the gas-phase dissociative electron attachment e⁻ + BMe2(hfac) → BMe2 + hfac⁻, hfac: hexafluoroacetylacetonato
functional: ωB97M-V//ωB97X-D3(BJ)
remark: not checked against measurements
thermochemical threshold energy at 0 K: 1.67 eV

the gas-phase dissociative electron attachment e⁻ + CoCp(C4H6) → CoCp⁻ + 1,3-C4H6, ligand: butadiene
functional: ωB97M-V//ωB97X-D3(BJ)
remark: not checked against measurements; a structure keeps a stray imaginary mode
thermochemical threshold energy at 0 K: 1.50 eV

gas-phase dissociative electron attachment e⁻ + Si(OMe)3(Me-amd) → Si(OMe)3⁻ + Me-amd, Me-amd: N,N'-dimethylacetamidinato
functional: B2GP-PLYP-D3(BJ)//ωB97X-D3(BJ)
remark: not checked against measurements
thermochemical threshold energy at 0 K: 3.20 eV

gas-phase dissociative electron attachment e⁻ + ScH(NMe2)2 → ScH(NMe2)⁻ + NMe2
functional: B2GP-PLYP-D3(BJ)//ωB97X-D3(BJ)
remark: not checked against measurements
thermochemical threshold energy at 0 K: 3.33 eV

gas-phase dissociative electron attachment e⁻ + Ir(iPr-amd)(C2H4) → Ir(C2H4)⁻ + iPr-amd, iPr-amd: N,N'-diisopropylacetamidinato
functional: PBE0-D3(BJ)//ωB97X-D3(BJ)
remark: not checked against measurements; a ground state's spin is unsure
thermochemical threshold energy at 0 K: 3.09 eV

the gas-phase dissociative ionization e⁻ + Mo(NCMe)2 → Mo(NCMe)⁺ (rearranged) + MeCN + 2 e⁻, NCMe: acetonitrile
functional: CCSD(T)//ωB97X-D3(BJ)
remark: not checked against measurements; a large triples correction
thermochemical threshold energy at 0 K: 7.43 eV

gas-phase ion-pair formation e⁻ + Pd(OH)(dmap) → Pd(dmap)⁺ + OH⁻ + e⁻, dmap: 1-dimethylamino-2-propoxo
functional: B2GP-PLYP-D3(BJ)//ωB97X-D3(BJ)
remark: not checked against measurements
thermochemical threshold energy at 0 K: 7.81 eV

gas-phase dissociative ionization e⁻ + SeMe(NEt2) → Se(NEt2) + CH3⁺ + 2 e⁻
functional: PBE0-D3(BJ)//ωB97X-D3(BJ)
remark: not checked against measurements
thermochemical threshold energy at 0 K: 12.14 eV

gas-phase dissociative electron attachment e⁻ + TaO(OH)(OtBu)2 → TaO(OtBu)2⁻ + OH
functional: ωB97M-V//ωB97X-D3(BJ)
remark: not checked against measurements
thermochemical threshold energy at 0 K: 4.46 eV

gas-phase ion-pair formation e⁻ + Zr(OMe)4(OMe2) → Zr(OMe)3(OMe2)⁺ + OCH3⁻ + e⁻
functional: ωB97M-V//ωB97X-D3(BJ)
remark: not checked against measurements
thermochemical threshold energy at 0 K: 7.58 eV

gas-phase dissociative ionization e⁻ + PH(NEt2)2 → PH(NEt2)⁺ + NEt2 + 2 e⁻
functional: ωB97M-V//ωB97X-D3(BJ)
remark: not checked against measurements
thermochemical threshold energy at 0 K: 9.26 eV

gas-phase dissociative ionization e⁻ + Al(EtCp)Me → Al(EtCp) + CH3⁺ + 2 e⁻
functional: CCSD(T)//ωB97X-D3(BJ)
remark: not checked against measurements
thermochemical threshold energy at 0 K: 10.82 eV

gas-phase ion-pair formation e⁻ + MnCp(CO)2(NH3) → MnCp(CO)2⁻ + NH3⁺ + e⁻
functional: ωB97M-V//ωB97X-D3(BJ)
remark: not checked against measurements; the double hybrid and the other functionals disagree
thermochemical threshold energy at 0 K: 9.91 eV

TeH(N(SiMe3)2) + e⁻ → TeH + [N(SiMe3)2]⁺ (rearranged) + 2 e⁻, gas phase, hmds: bis(trimethylsilyl)amido
functional: r2SCAN-D4//ωB97X-D3(BJ)
remark: not checked against measurements
thermochemical threshold energy at 0 K: 7.83 eV

gas-phase dissociative electron attachment e⁻ + Zr(OMe)4(SMe2) → Zr(OMe)4⁻ + Me2S
functional: PBE0-D3(BJ)//ωB97X-D3(BJ)
remark: not checked against measurements
thermochemical threshold energy at 0 K: 0.88 eV

gas-phase dissociative electron attachment e⁻ + YEt2(NH2) → YEt2⁻ (rearranged) + NH2
functional: B2GP-PLYP-D3(BJ)//ωB97X-D3(BJ)
remark: not checked against measurements
thermochemical threshold energy at 0 K: 3.45 eV

the gas-phase ion-pair formation e⁻ + PtMe3(NH2) → PtMe2(NH2)⁺ + CH3⁻ + e⁻
functional: CCSD(T)//ωB97X-D3(BJ)
remark: not checked against measurements
thermochemical threshold energy at 0 K: 9.32 eV

the gas-phase ion-pair formation e⁻ + FeCpMe(CO)2 → FeCpMe(CO)⁻ + CO⁺ + e⁻
functional: PBE0-D3(BJ)//ωB97X-D3(BJ)
remark: not checked against measurements; the double hybrid and the other functionals disagree
thermochemical threshold energy at 0 K: 14.32 eV

gas-phase dissociative ionization e⁻ + Hf(NHMe)(NMe2)3 → Hf(NMe2)3 + NHMe⁺ (rearranged) + 2 e⁻
functional: ωB97M-V//ωB97X-D3(BJ)
remark: not checked against measurements
thermochemical threshold energy at 0 K: 10.30 eV

gas-phase dissociative ionization e⁻ + Hf(SiH3)(NMe2)3 → Hf(SiH3)(NMe2)2 + NMe2⁺ (rearranged) + 2 e⁻
functional: PBE0-D3(BJ)//ωB97X-D3(BJ)
remark: not checked against measurements
thermochemical threshold energy at 0 K: 10.12 eV

the gas-phase dissociative electron attachment e⁻ + ScCp2(SiH3) → ScCp2⁻ + SiH3
functional: PBE0-D3(BJ)//ωB97X-D3(BJ)
remark: not checked against measurements; a ground state's spin is unsure
thermochemical threshold energy at 0 K: 2.34 eV

gas-phase dissociative electron attachment e⁻ + MgPh2 → MgPh + Ph⁻
functional: B2GP-PLYP-D3(BJ)//ωB97X-D3(BJ)
remark: not checked against measurements
thermochemical threshold energy at 0 K: 2.03 eV

gas-phase dissociative ionization e⁻ + Ti(tBu)(OMe)3 → Ti(tBu)(OMe)2 + OCH3⁺ (rearranged) + 2 e⁻
functional: ωB97M-V//ωB97X-D3(BJ)
remark: not checked against measurements
thermochemical threshold energy at 0 K: 11.52 eV

appearance of WOCl3(thf)⁺ from gas-phase WOCl4(thf) by electron impact, with neutral Cl and 2 electrons as the other products, thf: tetrahydrofuran
functional: r2SCAN-D4//ωB97X-D3(BJ)
remark: not checked against measurements
thermochemical threshold energy at 0 K: 9.97 eV

ion-pair production in the gas phase (e + Fe(C4H6)(CO) → CO⁺ + Fe(C4H6)⁻ + e), ligand: butadiene
functional: CCSD(T)//ωB97X-D3(BJ)
remark: not checked against measurements; some of this molecule's thresholds have a large triples correction; a ground state's spin is unsure
thermochemical threshold energy at 0 K: 15.26 eV

gas-phase dissociative electron attachment e⁻ + MgCp(NEt2) → Mg(NEt2) + Cp⁻
functional: ωB97M-V//ωB97X-D3(BJ)
remark: not checked against measurements
thermochemical threshold energy at 0 K: 1.93 eV

gas-phase dissociative electron attachment e⁻ + Cu(nacnac)(OH2) → Cu(OH2) + nacnac⁻, nacnac: N,N'-dimethyl-2,4-pentanediiminato
functional: ωB97M-V//ωB97X-D3(BJ)
remark: not checked against measurements
thermochemical threshold energy at 0 K: 1.93 eV

gas-phase ion-pair formation e⁻ + PH2(NMe2) → PH2⁻ + NMe2⁺ (rearranged) + e⁻
functional: CCSD(T)//ωB97X-D3(BJ)
remark: not checked against measurements
thermochemical threshold energy at 0 K: 7.32 eV

gas-phase dissociative electron attachment e⁻ + As(NHMe)3 → As(NHMe)2 + NHMe⁻
functional: r2SCAN-D4//ωB97X-D3(BJ)
remark: not checked against measurements
thermochemical threshold energy at 0 K: 2.25 eV

gas-phase ion-pair formation e⁻ + AlCl3(NMe3) → AlCl2(NMe3)⁺ + Cl⁻ + e⁻
functional: CCSD(T)//ωB97X-D3(BJ)
remark: not checked against measurements
thermochemical threshold energy at 0 K: 7.67 eV

the gas-phase dissociative electron attachment e⁻ + Mo(EtCp)H2 → Mo(EtCp)H + H⁻
functional: CCSD(T)//ωB97X-D3(BJ)
remark: not checked against measurements; a ground state's spin is unsure
thermochemical threshold energy at 0 K: 2.04 eV

gas-phase dissociative ionization e⁻ + SnCl2(NHMe2) → SnCl2⁺ + HNMe2 + 2 e⁻
functional: CCSD(T)//ωB97X-D3(BJ)
remark: not checked against measurements
thermochemical threshold energy at 0 K: 11.21 eV